Computed values

* Ta5Ga2Ge in I4/mcm: r²SCAN Ga-site Vzz 5.98 ×10²¹ V/m², EFG asymmetry (Ga) 0.27, size of the Ga NMR quadrupolar coupling CQ 24.7 MHz, highest zero-field quadrupole resonance frequency of the Ga nuclei 12.5 MHz, Ge-site Vzz 9.49 ×10²¹ V/m², EFG asymmetry (Ge) 0.00
* fluckite (CaMn(HAsO4)2·2H2O): r2SCAN+U+rVV10 Ca-site Vzz 2.52 ×10²¹ V/m², EFG asymmetry (Ca) 0.85, size of the Ca NMR quadrupolar coupling CQ 2.49 MHz, highest zero-field quadrupole resonance frequency of the Ca nuclei 0.492 MHz, Mn-site Vzz 2.72 ×10²¹ V/m², EFG asymmetry (Mn) 0.15
* AgC5O3NH4S in C2: r2SCAN+rVV10 N-site Vzz -6.76 ×10²¹ V/m², EFG asymmetry (N) 0.26, size of the N NMR quadrupolar coupling CQ 3.34 MHz, highest zero-field quadrupole resonance frequency of the N nuclei 2.72 MHz, S-site Vzz -0.81 ×10²¹ V/m², EFG asymmetry (S) 0.45
* Ca12Ag6Al in Im-3: r²SCAN Ca-site Vzz 1.26 ×10²¹ V/m², EFG asymmetry (Ca) 0.65, size of the Ca NMR quadrupolar coupling CQ 1.24 MHz, highest zero-field quadrupole resonance frequency of the Ca nuclei 0.255 MHz, Ag-site Vzz 7.36 ×10²¹ V/m², EFG asymmetry (Ag) 0.36
* Ag2MnF8 in C2/m: r2SCAN+U Ag-site Vzz 19.8 ×10²¹ V/m², EFG asymmetry (Ag) 0.14, Mn-site Vzz 2.88 ×10²¹ V/m², EFG asymmetry (Mn) 0.17, size of the Mn NMR quadrupolar coupling CQ 23.0 MHz, highest zero-field quadrupole resonance frequency of the Mn nuclei 6.85 MHz
* La3CuAu3 in Imm2: r²SCAN Cu-site Vzz 7.04 ×10²¹ V/m², EFG asymmetry (Cu) 0.10, size of the Cu NMR quadrupolar coupling CQ 37.5 MHz, highest zero-field quadrupole resonance frequency of the Cu nuclei 18.8 MHz
* Y6PdSe2S3 in C2/m: r²SCAN Se-site Vzz 2.26 ×10²¹ V/m², EFG asymmetry (Se) 0.26
* Ca3ZnGe3 in C2/m: r²SCAN Zn-site Vzz -2.05 ×10²¹ V/m², EFG asymmetry (Zn) 0.11, size of the Zn NMR quadrupolar coupling CQ 6.05 MHz, highest zero-field quadrupole resonance frequency of the Zn nuclei 1.81 MHz
* Ba2PtInO6 in R-3m: r²SCAN In-site Vzz -1.19 ×10²¹ V/m², EFG asymmetry (In) 0.00, size of the In NMR quadrupolar coupling CQ 22.2 MHz, highest zero-field quadrupole resonance frequency of the In nuclei 3.69 MHz
* YW4O12 in Fmmm: r2SCAN+U Y-site Vzz -2.43 ×10²¹ V/m², EFG asymmetry (Y) 0.27
* Ti5NbRh2 in I4/mmm: r²SCAN Nb-site Vzz -4.53 ×10²¹ V/m², EFG asymmetry (Nb) 0.09, size of the Nb NMR quadrupolar coupling CQ 35.1 MHz, highest zero-field quadrupole resonance frequency of the Nb nuclei 5.84 MHz, Rh-site Vzz 9.20 ×10²¹ V/m², EFG asymmetry (Rh) 0.32
* Rb2WBr2F4 in I4/mmm: r2SCAN+U+rVV10 Br-site Vzz 24.6 ×10²¹ V/m², EFG asymmetry (Br) 0.00, size of the Br NMR quadrupolar coupling CQ 184 MHz, highest zero-field quadrupole resonance frequency of the Br nuclei 91.9 MHz, F-site Vzz -6.56 ×10²¹ V/m², EFG asymmetry (F) 0.96
* Rh3Al in P63/mmc: r²SCAN Rh-site Vzz 1.46 ×10²¹ V/m², EFG asymmetry (Rh) 0.03, Al-site Vzz 0.00 ×10²¹ V/m²
* NaAg2IrCl6 in R-3: r²SCAN Na-site Vzz -0.055 ×10²¹ V/m², EFG asymmetry (Na) 0.00, size of the Na NMR quadrupolar coupling CQ 0.137 MHz, highest zero-field quadrupole resonance frequency of the Na nuclei 0.069 MHz, Ag-site Vzz 7.52 ×10²¹ V/m², EFG asymmetry (Ag) 0.00
* LaFeSi in Pnma: r²SCAN Si-site Vzz -1.13 ×10²¹ V/m², EFG asymmetry (Si) 0.68
* Ba5Mg in P4/mmm: r²SCAN Mg-site Vzz 0.32 ×10²¹ V/m², EFG asymmetry (Mg) 0.00, size of the Mg NMR quadrupolar coupling CQ 1.53 MHz, highest zero-field quadrupole resonance frequency of the Mg nuclei 0.460 MHz